Calculated properties

## O vacancy adjacent to 2 Y atoms substituted for 2 Hf atoms near the monoclinic HfO<sub>2</sub>(001)–amorphous SiO<sub>2</sub> interface, 0.7 Å into the monoclinic HfO2 from interface 1
TASK results
remark: one site in one model; the same calculation in HSE06 missed its lab check
thermodynamic transition level ε(0/-1) referenced to the valence band maximum of monoclinic HfO<sub>2</sub>: 5.43 eV
thermodynamic transition level ε(-1/-2) referenced to the valence band maximum of monoclinic HfO<sub>2</sub>: 5.03 eV